Simulation summary

Q: What does HSE06 on r2SCAN geometries give for an In atom (bonded to 5 O and 1 H; to 5 O without the defect; 2.13 Å from the defect) at an O vacancy holding one H (charge -1; as H on metal; the missing O was bonded to 3 In and 1 Ga; nearest metals In at 1.8 Å, Ga at 1.9 Å, In at 2.4 Å, In at 2.8 Å and In at 3.4 Å) in a-InGaZnO (In:Ga:Zn = 10:1:1) (remark: such values missed their lab check, which had only other elements; a learned potential made the glass; it may ionize in a larger cell; metals trap two of the electrons, and in HSE06 such forms are almost never as stable as charge +1)?
A: The quadrupole coupling C_Q of ¹¹⁵In is -313 MHz.

Q: What does LAK on r2SCAN geometries give for heavily doped GaP (F-43m) with 3.12% substitution of P by Si ([Si] = 7.7×10²⁰ cm⁻³) (neutral dopants arranged periodically, fixed undoped r2SCAN cell, without spin-orbit interaction) (remark: not checked against measurements)?
A: The Fermi level below the valence band edge (undoped host with as many holes in rigid bands) is 0.208 eV and the density of states at the Fermi level (undoped host with as many holes in rigid bands) is 5.7e+21 per eV per cm³.

Q: What does rev-vdW-DF2//r2SCAN+rVV10 give for ZrCl4 adsorbed on Ge(111), with one H on each top Ge atom (coverage 0.80 per nm², intact) (remark: not checked against measurements)?
A: The adsorption energy (negative if bound) is -0.39 eV.

Task: estimate the rev-vdW-DF2 result for the reaction Co(tmeda)Cl2* → Co(CH3N(CH2)CH2CH2N(CH3)CH3)Cl2* + H* on Co/Si-terminated CoSi(100) precovered with 10.2 H per nm² (1.56 nm² cell, tmeda: tetramethylethylenediamine) (remark: this method missed its lab check on clean surfaces' barriers; the clean surface was searched harder than the layer; it binds differently on the clean surface).
Answer: energy of the transition state less that on the clean surface, both relative to the gas 2.84 eV

Task: estimate the RPBE//rev-vdW-DF2 result for CH₂CH(CH)O/Rh(100) (remark: the same calculation in rev-vdW-DF2 missed its lab check).
Answer: formation energy (against CH4(g), H2O(g) and H2(g)) 4.63 eV

Q: What does HSE06 on r2SCAN geometries give for an O atom (neighbours In at 2.10 Å (which has 5 O), In at 2.10 Å (4 O), In at 2.26 Å (5 O), In at 2.34 Å (5 O); 2.89 Å from the defect) at an O vacancy holding one H (charge 0; as H on metal; the missing O was bonded to 4 In; nearest metals In at 2.4 Å, In at 2.5 Å, In at 2.5 Å, In at 2.5 Å and In at 2.6 Å) in amorphous In2O3 (remark: a learned potential made the glass; it may ionize in a larger cell; this form is never the stable one in HSE06)?
A: The net s spin on the atom (in its PAW sphere) is 0.006 electrons and the net p spin on the atom (in its PAW sphere) is 0.047 electrons.

Q: What does TASK give for an O vacancy with added H near the interface of orthorhombic Hf₀.₅Zr₀.₅O₂(100) on amorphous SiO₂ (d = 1.8 Å from interface 1, in the o-Hf₀.₅Zr₀.₅O₂ region) (remark: one site in one model; the same calculation in HSE06 missed its lab check)?
A: The transition level above valence band of orthorhombic Hf0.5Zr0.5O2 (+1/-1) is 4.32 eV.

Task: estimate the HSE06 hybrid DFT result for a Si dangling bond (backed by three O) with added H near the interface of SiO2 on Si(001) under 1.5% biaxial tension (z = 3.6 Å into amorphous SiO₂, with z = 0 at interface 2) (remark: one site in one model).
Answer: net spin moment (charge state 0) 0.00 μB

Task: estimate the DD-PBE0 on HSE06 geometries result for an oxygen–magnesium defect pair (O_N–Mg_B) in h-boron nitride [P6₃/mmc] (at the measured lattice, charge -1, spin 1/2, about Cs symmetry, nucleus: O with 2 B at 1.40 to 1.41 Å and 1 Mg at 2.01 Å, part of the defect, 3.48 Å from the atom with the most spin).
Answer: isotropic ¹⁷O hyperfine coupling a -29.0 MHz, axial ¹⁷O hyperfine coupling b (A∥ = a + 2b) -4.39 MHz, quadrupole coupling eQVzz/h of ¹⁷O -5.95 MHz and net spin on the atom (in its Voronoi cell) 0.036 electrons

Task: estimate the rev-vdW-DF2 result for Ni(iPr-amd)2 adsorbed on Al/Ni-terminated NiAl(110) precovered with 2.4 CH3 per nm² (1.64 nm² cell, iPr-amd: N,N'-diisopropylacetamidinate).
Answer: net Bader charge on the adsorbate -1.54 e and work function change on adsorption -1.11 eV

Q: What does r2SCAN ΔSCF on r2SCAN+rVV10 geometries give for a surface O atom (bonded to 3 Zr, and to Mg of the adsorbate; 0.8 Å below the adsorbate-free surface's top heavy atom) beside intact adsorbed MgCp2 on hydroxylated m-ZrO₂(-111) at a bridging OH coverage of 4.5 nm⁻² (adsorption density 0.75 nm⁻²) (remark: its lab check passed, but had no case like this; partly dissociated, with a bond stretched by over 18%; a bond of the surface opens)?
A: The core-level O 1s binding energy (from the vacuum level of the adsorbate-free surface, calibrated to one measured line) is 534.43 eV, the core-level O 1s binding-energy shift (relative to the substrate's own line) is -0.23 eV, the initial-state part of the O 1s shift (relative to the substrate's own line) is -0.21 eV and the final-state (screening) part of the O 1s shift (relative to the substrate's own line) is -0.02 eV.

Task: estimate the r2SCAN meta-GGA result for Pd₂Al₃ [P-3m1] (D513, tensile strain along [10-10], remaining stresses relaxed).
Answer: true tensile stress (at 1% tensile strain) 1.82 GPa, true tensile stress (at 2.5% tensile strain) 4.28 GPa, true tensile stress (at 5% tensile strain) 7.67 GPa, true tensile stress (at 7.5% tensile strain) 10.5 GPa, true tensile stress (at 10% tensile strain) 12.5 GPa and true tensile stress (at 12.5% tensile strain) 14.0 GPa

Task: estimate the transition-state theory on r2SCAN+rVV10 result for the etch step CF3I(g) → CF3 (on 2 Mg and 1 O) + I (on 2 Mg), with the surface's Mg-O parted (CF3I breaking its C-I bond) on MgO(100) (clean surface) (A_cell = 1.41 nm²) (remark: not checked against measurements; a lower path may exist).
Answer: log10 of the rate of crossing the barrier in s⁻¹ (from the gas at 1 Torr, per free site, 25 °C) -27.6, log10 of the rate of crossing the barrier in s⁻¹ (from the gas at 1 Torr, per free site, 250 °C) -15.2, log10 of the rate of crossing the barrier in s⁻¹ (from the gas at 1 Torr, per free site, 600 °C) -8.4, log10 of the rate constant of crossing the barrier in s⁻¹ (from the adsorbed state, 25 °C) -22.8, log10 of the rate constant of crossing the barrier in s⁻¹ (from the adsorbed state, 250 °C) -7.6 and log10 of the rate constant of crossing the barrier in s⁻¹ (from the adsorbed state, 600 °C) 0.5

Task: estimate the rev-vdW-DF2 result for the band of the umbrella of CH3 bonded to C (mixed with the antisymmetric deformation of CH3 bonded to C; the higher in wavenumber of 2 such; one mode per cell) at the reacting site before the step Et* → CH2=CH2* + H* (earlier: Et is adsorbed alone) on clean Mo(110) surface (1.1 nm² per periodic cell) (remark: not checked against measurements).
Answer: infrared intensity (per cell, field normal to the surface) 3.1 km/mol

Task: estimate the rev-vdW-DF2 result for I loss from SiH₂I₂* to give SiH₂I* and I* on the Si-terminated (110) facet of Mo₃Si already carrying 7.4 Br adatoms per nm² (slab cell with a surface area of 1.35 nm²) (remark: the layer rearranges into a higher form than its reference, and a lower one may exist).
Answer: Si-I distance in the transition state (breaking bond) 2.89 Å, magnitude of the transition state's imaginary frequency (rigid slab) 195 cm-1, net Bader charge on the adsorbate in the transition state 0.02 e and zero-point correction to the forward barrier -0.04 eV

Q: What does PBE0-D3(BJ)//ωB97X-D3(BJ) give for gaseous Pt(MeCp)(NH2)3 (remark: a ground state's spin is unsure)?
A: The energy of the triplet relative to the singlet is 12.0 kJ/mol.